Calculated properties

We ran ωB97M-V/SMD//B3LYP-D4 on the first intermediate in the aqueous cleavage of the Si-Sn bond of Si(OH)3-SnH3 (a cluster model of SiGeSn) by OH⁻ (3 further explicit waters, etchant at 1 mol/L, associative path; at this point: adduct) and found that its WBI(Si–Sn_leaving) is 0.79, its IAO-derived charge of the silicon center is 1.53 e and its intrinsic atomic orbital (IAO) charge of the departing tin is 0.29 e.